Computed values

Calculations on YTe on AlGaN2(000-1) with r²SCAN yield an areal energy density of the interface of 0.24 J m-2.